Computed values

1. HfTiN2 [P-6m2]: MACE-MPA-0 (machine-learned potential) bulk modulus B 261 GPa
2. WMoC [I-4m2]: PET-OMAD-S (machine-learned potential) bulk modulus B 286 GPa